Computed values

Within HSE06, as a correction to r2SCAN+U+rVV10, a (121)-oriented MoO₃Y surface (Pnma, #62) (remark: about 0.6 eV less on a face of like energy) is found to have an ionization energy I from DFT-HSE06 of 4.72 eV and an electron affinity χ calculated with HSE06 of 1.91 eV.
Within HSE06, as a correction to r2SCAN+rVV10, a (010)-oriented CdMg₂S₃ surface (Cc, #9) is found to have an ionization energy I from DFT-HSE06 of 7.14 eV and an electron affinity χ calculated with HSE06 of 3.50 eV.